| compound | space group | system | functional | avg. transverse strain εT [%] |
|---|---|---|---|---|
| GeBiSbTe4 | #160 | +1.6% axial strain in the [1-100] direction | rev-vdW-DF2 | -0.543 |
| Zr3O | R32 | -1% uniaxial strain along [11-20] | DFT (LDA) | 0.337 |
| In4NP3 | R3m | -2% uniaxial strain along [1-100] | DFT-PBE | 0.599 |
| CuAu-ordered GaAlAs2 | P-4m2 | -1% uniaxial strain along [001] | DFT (LDA) | 0.331 |